Simulation summary

The (100) surface of PdAg4Sn in C2/m (8.6 Å film) was studied in r2SCAN+SOC (remark: doubtful), where its work function equals 4.24 eV.